{"formula": "reaction Rh(acac)(cod)* + O* → Rh(cod)* + CH3C(O)2CHC(CH3)O* on Rh(111) precovered with 7.6 O per nm²", "case": "1.57 nm² cell, acac: acetylacetonate, cod: 1,5-cyclooctadiene", "xc": "rev-vdW-DF2", "remark": "the layer has a lower arrangement that the search missed; the barrier may be too high, as the path starts above the reactants' lowest state; the layer rearranges into a higher form than its reference, and a lower one may exist; the search may have missed a lower arrangement of the layer; the barrier may be too low, as DFT didn't follow the whole path; DFT didn't follow the whole path", "Rh-O bond length in the transition state (breaking bond) [Å]": 2.09, "d(C–O) at the transition state for the incipient bond [Å]": 2.25, "imaginary frequency of the transition state (magnitude, rigid slab) [cm⁻¹]": 255, "net charge on the adsorbate at the saddle point (Bader partitioning) [e]": -0.50, "zero-point energy correction to the forward activation energy [eV]": -0.03}